Relaxed structures from a DFT study of the reaction Cl* + H* → HCl(g) (recombinative desorption) at two top atoms that face each other across a trough (In-Cl and P-H) on otherwise clean InP(110)

They can include metastable forms and reference structures, such as a clean host or a free molecule. Learned potentials proposed many of the starting structures, and made any amorphous part.

A slab (ClH13In30P30), relaxed in r2SCAN+rVV10 with the first 24 atoms held:
74
Lattice="12.4857 0 0 0 11.7716 0 0 0 25" pbc="T T F"
H 0 1.01 6
H 4.162 1.01 6
H 8.324 1.01 6
H 0 6.896 6
H 4.162 6.896 6
H 8.324 6.896 6
H 2.081 3.589 6.261
H 6.243 3.589 6.261
H 10.405 3.589 6.261
H 2.081 9.475 6.261
H 6.243 9.475 6.261
H 10.405 9.475 6.261
In 0 0 7.429
In 4.162 0 7.429
In 8.324 0 7.429
P 2.081 4.414 7.429
P 6.243 4.414 7.429
P 10.405 4.414 7.429
In 0 5.886 7.429
In 4.162 5.886 7.429
In 8.324 5.886 7.429
P 2.081 10.3 7.429
P 6.243 10.3 7.429
P 10.405 10.3 7.429
P -0.001 1.396 9.527
P 4.165 1.396 9.529
P 8.326 1.388 9.532
In 2.082 2.872 9.486
In 6.25 2.87 9.482
In 10.402 2.87 9.48
P 0.001 7.273 9.542
P 4.163 7.266 9.535
P 8.321 7.28 9.534
In 2.088 8.738 9.459
In 6.235 8.75 9.481
In 10.404 8.747 9.48
P 2.085 4.302 11.601
P 6.255 4.31 11.586
P 10.397 4.322 11.583
In 0.004 5.788 11.598
In 4.171 5.782 11.593
In 8.321 5.808 11.592
P 2.081 10.202 11.558
P 6.248 10.18 11.607
P 10.396 10.183 11.603
In 4.178 11.669 11.563
In 8.318 11.682 11.585
In 12.472 11.665 11.556
P 0 1.439 13.601
P 4.176 1.423 13.625
In 2.122 8.65 13.599
P 8.301 1.417 13.655
In 10.381 2.896 13.733
P 4.179 7.206 13.68
P 0 7.256 13.711
P 8.318 7.269 13.705
In 10.403 8.731 13.744
In 2.103 2.921 13.791
In 6.229 2.952 13.783
In 6.215 8.721 13.752
In 8.32 11.307 15.309
In 4.406 11.388 15.317
In 12.272 11.405 15.284
In 0.026 5.341 15.383
In 8.288 5.37 15.385
P 2.089 10.335 15.594
In 4.124 5.62 15.717
P 2.088 4.102 16.007
P 10.393 4.132 15.97
P 6.205 4.155 16.007
P 6.304 9.989 16.021
P 10.37 10.015 16.002
H 2.105 9.441 16.69
Cl 3.905 7.338 17.413
